Computed values

According to PBE+D3(BJ), a two-dimensional (2D) nanosheet of WVS3Te in Pmn21, orthorhombic (2 monolayers) has a D(E) averaged from about 0.2 eV below to about 0.2 eV above E$_F$ of 0.569 states/eV per atom.

According to r2SCAN+rVV10, TiAsCl in P3m1 has a second-order elastic constant C$_{13}$ of 8.96 GPa, a second-order elastic constant C$_{33}$ of 36.63 GPa and a second-order elastic constant C$_{44}$ of 9.69 GPa.

At the DFT (PBE) level, ordered In$_{0.25}$Ga$_{0.5}$Al$_{0.25}$P$_{0.5}$As$_{0.5}$ in Pm (remark: doubtful) shows an average electronic part of the relative permittivity of 11.68 and a directionally averaged long-wavelength refractive index of 3.418.

At the DFT (PBEsol) level, a LaAg$_2$(110) slab in Imma (10.0 Å film) shows a D(E) averaged from about 0.2 eV below to about 0.2 eV above E$_F$ of 0.868 states/eV per atom.